According to MACE-MPA-0 (machine-learned potential), TiHfPb₂O₆ (P4mm) (biaxially strained by -1.5% in the (100) plane) has a strain energy of 4.164 meV per atom and an average in-plane stress (tensile positive) of -3.281 GPa.

According to PET-OMat-S (machine-learned potential), Mn₂PBr (Cm) (uniaxial strain ε = +1% along [100]) (remark: doubtful: it relaxed to a cell whose proportions differ from the given one's by over 8%) has a strain energy of 0.261 meV per atom and a tension-positive uniaxial stress of 0.459 GPa.

At the PET-OMAD-S (machine-learned potential) level, chalcopyrite CuAlSe2 (I-42d) (+3% biaxial strain in the (001) plane) shows a strain energy of 8.219 meV per atom and an average in-plane stress (tensile positive) of 2.028 GPa.

At the PBEsol level, SnTiBa₂O₆ (P4/mmm) (biaxially strained by -3% in the (110) plane) (remark: doubtful) shows a strain energy of 27.72 meV per atom.

According to PBE+D3(BJ), alpha-quartz SiO2 (P3221) (+0.75% biaxial strain in the (11-20) plane) has a strain energy of 0.478 meV per atom and an average in-plane stress (tensile positive) of 0.847 GPa.

At the MACE-MPA-0 (machine-learned potential) level, Zr5Te2Se2 (C2/m) (+2% biaxial strain in the (100) plane, other dimensions held) shows a strain energy of 8.198 meV per atom and an average in-plane stress (tensile positive) of 2.607 GPa.

At the GFN1-xTB (tight binding) level, Sn₃SiGe₄ (R3) (ε_biax = +2% in the (0001) plane, all other strains zero) shows a strain energy of 5.207 meV per atom and an average in-plane stress (tensile positive) of 1.719 GPa.

According to r2SCAN, SiGe (Pmna) (biaxially strained by -2% in the (001) plane) has a strain energy of 9.352 meV per atom and an average in-plane stress (tensile positive) of -3.501 GPa.